Simulation summary

| Compound | System | Functional | Magnetic moment [μB per atom] |
|---|---|---|---|
| NaCl-type PuSb | (001)-oriented surface, 12.3 Å thick | WC | 2.52 |